Calculated properties

Within HSE06@PBE, HfGeSi$_4$N$_8$ in Pm is found to have a calculated lowest direct band-gap energy E$_{dir}$ of 4.255 eV.
zinc-blende ZnS in F-43m (+2.25% shear strain between [001] and [110]) was studied in HSE06, where its calculated lowest direct band-gap energy E$_{dir}$ equals 3.395 eV. Measurements on unstrained ZnS (zinc-blende, F-43m) find a band gap of 3.67 eV (298 K, direct, optical absorption).
Within HSE06@PBE, a sheet of As4S3Se3 (-1% biaxial strain in its plane) is found to have a calculated lowest direct band-gap energy E$_{dir}$ of 1.677 eV.
Within GW (G₀W₀@PBE), YAlO$_3$ in R$\bar{3}$c is found to have a calculated lowest direct band-gap energy E$_{dir}$ of 7.196 eV.
Within PBE+D3, ordered Sn$_{0.5}$Si$_{0.25}$Ge$_{0.25}$O$_2$ in Pmmm (-1% (001) biaxial strain) is found to have a calculated lowest direct band-gap energy E$_{dir}$ of 1.100 eV.
Within PBE, CsGeI$_2$Br in Pmmm (+2% [100] uniaxial strain, lateral dimensions fixed) is found to have a calculated lowest direct band-gap energy E$_{dir}$ of 1.862 eV.
InGaAlN$_3$ in Cm (+2.4% (010) biaxial strain) was studied in HSE06@PBE, where its calculated lowest direct band-gap energy E$_{dir}$ equals 1.863 eV.
A freestanding sheet of ordered In$_{0.5}$Ga$_{0.5}$Se$_{0.5}$Te$_{0.5}$ (strained +2.4% along both in-plane axes) was studied in PBE0@PBE, where its calculated lowest direct band-gap energy E$_{dir}$ equals 1.884 eV.